- 4H-SiC, W substitutional on Si, polytype 4H, quasicubic silicon site, charge-neutral with 2 unpaired electrons, 1×10^20 defects per cm³: HSE06 (partly with r²SCAN force constants) + T-matrix and Boltzmann transport (remark: the same calculation in r2SCAN missed its lab check; leaves out scattering by the defect's spin or reorientation; from a small supercell, whose images affect the defect strongly) lattice thermal conductivity at 300 K (perpendicular to c) 147 W/(m K), lattice thermal conductivity at 300 K (along c) 126 W/(m K)